CCSD(T)//ωB97X-D3(BJ) run on gas-phase dissociative electron attachment e⁻ + GaMe2(NMe2) → GaMe2⁻ + NMe2 (remark: not checked against measurements) finished: thermochemical threshold energy at 0 K = 2.52 eV
PBE0-D3(BJ)//ωB97X-D3(BJ) run on the gas-phase dissociative ionization e⁻ + W(NtBu)(NMe2)2 → W(NtBu)(NMe2)⁺ + NMe2 + 2 e⁻ (remark: not checked against measurements; a ground state's spin is unsure) finished: thermochemical threshold energy at 0 K = 10.02 eV
PBE0-D3(BJ)//ωB97X-D3(BJ) run on gas-phase dissociative ionization e⁻ + InMe2Ph → InMe2 + Ph⁺ + 2 e⁻ (remark: not checked against measurements) finished: thermochemical threshold energy at 0 K = 11.30 eV
r²SCAN-D4//ωB97X-D3(BJ) run on gas-phase dissociative electron attachment e⁻ + ZrCl2(OEt) → ZrCl2 + OEt⁻ (remark: not checked against measurements) finished: thermochemical threshold energy at 0 K = 3.59 eV
ωB97M-V//ωB97X-D3(BJ) run on gas-phase negative ion formation via e⁻ + ScH2(NH2) → ScH(NH2)⁻ + H (remark: not checked against measurements) finished: thermochemical threshold energy at 0 K = 2.55 eV
ωB97M-V//ωB97X-D3(BJ) run on the gas-phase ion-pair formation e⁻ + PbCl4 → PbCl3⁺ + Cl⁻ + e⁻ (remark: not checked against measurements) finished: thermochemical threshold energy at 0 K = 8.23 eV
CCSD(T)//ωB97X-D3(BJ) run on electron-impact dissociative attachment of CHF2Br gas forming CHF2 and Br⁻ (remark: not checked against measurements) finished: thermochemical threshold energy at 0 K = -0.33 eV
PBE0-D3(BJ)//ωB97X-D3(BJ) run on the gas-phase dissociative ionization e⁻ + ZnEtCl → ZnCl⁺ + C2H5 + 2 e⁻ (remark: not checked against measurements) finished: thermochemical threshold energy at 0 K = 11.79 eV
B2GP-PLYP-D3(BJ)//ωB97X-D3(BJ) run on gas-phase dissociative electron attachment e⁻ + SiH(OMe) → Si(OMe) + H⁻ (remark: not checked against measurements) finished: thermochemical threshold energy at 0 K = 2.57 eV
ωB97M-V//ωB97X-D3(BJ) run on dissociative electron ionisation of isolated Ga(SH)3 (products: Ga(SH)2, SH⁺, 2 e⁻) (remark: not checked against measurements) finished: thermochemical threshold energy at 0 K = 13.83 eV
PBE0-D3(BJ)//ωB97X-D3(BJ) run on gas-phase electron-impact dissociative ionization e + ZrF2(NH2) → ZrF(NH2)⁺ + F + 2e (remark: not checked against measurements) finished: thermochemical threshold energy at 0 K = 13.36 eV
ωB97M-V//ωB97X-D3(BJ) run on gas-phase electron-impact dissociative ionization e + AgCl(N2) → Ag(N2)⁺ + Cl + 2e (remark: not checked against measurements) finished: thermochemical threshold energy at 0 K = 10.47 eV
B2GP-PLYP-D3(BJ)//ωB97X-D3(BJ) run on gas-phase negative ion formation via e⁻ + GeF3(OH) → GeF2(OH)⁻ + F (remark: not checked against measurements) finished: thermochemical threshold energy at 0 K = 2.05 eV
B2GP-PLYP-D3(BJ)//ωB97X-D3(BJ) run on gas-phase dissociative electron attachment e⁻ + BEt → B + C2H5⁻ (remark: not checked against measurements) finished: thermochemical threshold energy at 0 K = 3.98 eV
ωB97M-V//ωB97X-D3(BJ) run on F⁺ fragment ion production via e⁻ + TiF(OH)3 → Ti(OH)3 + F⁺ + 2e⁻ in the gas phase (remark: not checked against measurements) finished: thermochemical threshold energy at 0 K = 23.08 eV
B2GP-PLYP-D3(BJ)//ωB97X-D3(BJ) run on gas-phase dissociative ionization e⁻ + nOctSH → CH3CH2CH2CH2CH2CH2CH2CHSH + H⁺ + 2 e⁻, parent molecule: 1-octanethiol (remark: not checked against measurements) finished: thermochemical threshold energy at 0 K = 17.45 eV
PBE0-D3(BJ)//ωB97X-D3(BJ) run on the gas-phase ion-pair formation e⁻ + AlCl2(NSi2H6) → AlCl2⁻ + NSi2H6⁺ (rearranged) + e⁻ (remark: not checked against measurements) finished: thermochemical threshold energy at 0 K = 8.21 eV
ωB97M-V//ωB97X-D3(BJ) run on gas-phase dissociative ionization e⁻ + n-C4F9 → CF3CF2CF2CF + F⁺ + 2 e⁻, parent molecule: nonafluorobutyl radical (remark: not checked against measurements) finished: thermochemical threshold energy at 0 K = 22.12 eV
ωB97M-V//ωB97X-D3(BJ) run on gas-phase dissociative ionization e⁻ + SnF4(NHMe2) → SnF4 + HNMe2⁺ + 2 e⁻ (remark: not checked against measurements) finished: thermochemical threshold energy at 0 K = 9.64 eV
ωB97M-V//ωB97X-D3(BJ) run on the gas-phase ion-pair formation e⁻ + IrCp(CO)(CNMe) → Ir(CO)(CNMe)⁺ + Cp⁻ + e⁻, CNMe: methyl isocyanide (remark: not checked against measurements; a ground state's spin is unsure) finished: thermochemical threshold energy at 0 K = 9.48 eV
r²SCAN-D4//ωB97X-D3(BJ) run on the gas-phase ion-pair formation e⁻ + BH(AsH3) → B(AsH3)⁺ + H⁻ + e⁻ (remark: not checked against measurements; a ground state's spin is unsure; a species has a lower, rearranged form; the neutral has a lower form) finished: thermochemical threshold energy at 0 K = 10.24 eV
ωB97M-V//ωB97X-D3(BJ) run on electron-impact dissociative attachment of CF3COOH gas forming CF2C(O)OH and F⁻, parent molecule: trifluoroacetic acid (remark: not checked against measurements) finished: thermochemical threshold energy at 0 K = 1.68 eV
ωB97M-V//ωB97X-D3(BJ) run on Br⁺ fragment ion production via e⁻ + GeHBr2 → GeHBr + Br⁺ + 2e⁻ in the gas phase (remark: not checked against measurements) finished: thermochemical threshold energy at 0 K = 13.61 eV
ωB97M-V//ωB97X-D3(BJ) run on process e⁻ + AlCl(SH) → AlCl⁻ + SH (DEA, gas phase) (remark: not checked against measurements) finished: thermochemical threshold energy at 0 K = 1.83 eV